Relaxed structures from a DFT study of the gas-phase protolysis Ta((CH3)3CN)(N(CH3)2)3 + CH3OH → Ta((CH3)3CN)(N(CH3)2)2(CH3O) + HN(CH3)2

They can include metastable forms and fragments. Learned potentials proposed many of the starting structures.

A free molecule (9 C, 24 H, 3 N, 1 O and 1 Ta atoms, singlet), relaxed in ωB97X-D3(BJ):
38
pbc="F F F"
Ta 0.282 0.505 0.598
C 0.189 -2.1 -2.462
H 0.011 -1.218 -3.096
H 1.263 -2.144 -2.224
H -0.078 -3.002 -3.037
C -0.638 -2.003 -1.171
C -0.374 -3.231 -0.286
H -0.954 -3.157 0.648
H -0.658 -4.164 -0.801
H 0.695 -3.287 -0.025
C -2.133 -1.917 -1.515
H -2.466 -2.815 -2.06
H -2.33 -1.035 -2.144
H -2.732 -1.826 -0.595
N -0.252 -0.815 -0.454
C -1.112 2.812 1.78
H -1.197 3.79 1.267
H -0.117 2.773 2.257
H -1.857 2.792 2.598
N -1.295 1.698 0.866
C -2.609 1.678 0.259
H -2.796 2.596 -0.333
H -2.702 0.813 -0.409
H -3.406 1.613 1.026
C 2.268 1.275 -1.707
H 2.122 2.189 -2.315
H 1.75 0.445 -2.204
H 3.353 1.054 -1.699
N 1.756 1.445 -0.363
C 2.415 2.52 0.359
H 2.259 3.504 -0.125
H 3.505 2.348 0.437
H 2.032 2.595 1.392
C 1.168 -1.186 3.133
H 0.578 -1.108 4.063
H 0.9 -2.129 2.628
H 2.237 -1.229 3.406
O 0.923 -0.078 2.31

The products' complex (11 C, 31 H, 4 N, 1 O and 1 Ta atoms, singlet), relaxed in ωB97X-D3(BJ):
48
pbc="F F F"
Ta 0.448 0.355 0.11
C -0.508 -2.614 -2.354
H -0.897 -3.594 -2.676
H 0.587 -2.685 -2.259
H -0.739 -1.878 -3.139
C -1.132 -2.187 -1.017
C -0.847 -3.264 0.043
H -1.283 -2.977 1.014
H 0.239 -3.383 0.177
H -1.275 -4.238 -0.247
C -2.649 -2.01 -1.195
H -3.121 -1.711 -0.246
H -3.123 -2.946 -1.536
H -2.852 -1.223 -1.938
N -0.554 -0.937 -0.593
C -2.047 2.225 -0.222
H -2.519 1.261 -0.462
H -2.066 2.847 -1.14
H -2.677 2.744 0.531
N -0.7 2.014 0.256
C -0.022 3.251 0.578
H 1.002 3.056 0.947
H 0.071 3.921 -0.301
H -0.544 3.819 1.375
C -1.843 -0.205 2.396
H -2.183 -0.963 1.682
H -2.292 0.757 2.114
H -2.178 -0.471 3.415
N -0.384 -0.077 2.319
C 0.12 0.89 3.304
H 1.215 0.926 3.241
H -0.184 0.625 4.332
H -0.291 1.88 3.061
C 2.71 1.825 -1.215
H 2.876 1.993 -0.139
H 3.667 1.46 -1.638
H 2.501 2.809 -1.682
N 1.633 0.879 -1.434
C 1.451 0.599 -2.842
H 0.63 -0.112 -2.983
H 2.368 0.166 -3.292
H 1.212 1.519 -3.414
C 3.263 -0.69 0.899
H 3.322 -1.734 1.259
H 3.436 -0.697 -0.193
H 4.085 -0.124 1.375
O 2.023 -0.122 1.225
H 0.05 -0.977 2.503

The reactants' complex (11 C, 31 H, 4 N, 1 O and 1 Ta atoms, singlet), relaxed in ωB97X-D3(BJ):
48
pbc="F F F"
Ta 0.337 0.622 -0.176
C -0.808 -3.132 -0.919
H 0.254 -3.261 -1.18
H -1.375 -3.98 -1.336
H -0.902 -3.157 0.178
C -1.333 -1.796 -1.467
C -2.814 -1.628 -1.092
H -3.425 -2.44 -1.52
H -3.198 -0.668 -1.471
H -2.934 -1.642 0.002
C -1.174 -1.76 -2.994
H -0.115 -1.882 -3.27
H -1.752 -2.568 -3.472
H -1.527 -0.796 -3.392
N -0.574 -0.717 -0.886
C 1.452 3.132 -1.342
H 1.347 3.344 -0.265
H 2.51 3.312 -1.614
H 0.834 3.88 -1.876
N 1.038 1.776 -1.654
C 1.114 1.487 -3.072
H 0.475 2.175 -3.66
H 2.15 1.594 -3.449
H 0.781 0.46 -3.269
C 2.975 0.705 1.214
H 3.876 0.474 0.614
H 2.721 1.76 1.013
H 3.249 0.633 2.284
N 1.868 -0.178 0.877
C 2.228 -1.579 1.026
H 2.53 -1.808 2.066
H 3.073 -1.85 0.365
H 1.373 -2.216 0.767
C -0.268 2.55 1.992
H -0.644 3.584 1.871
H 0.829 2.586 1.868
H -0.455 2.222 3.03
N -0.877 1.642 1.034
C -2.309 1.527 1.225
H -2.548 1.159 2.241
H -2.81 2.507 1.099
H -2.734 0.827 0.494
C -0.679 -1.371 3.073
H -0.238 -2.371 2.901
H -1.402 -1.454 3.9
H -1.228 -1.073 2.161
O 0.297 -0.414 3.442
H 0.813 -0.215 2.641
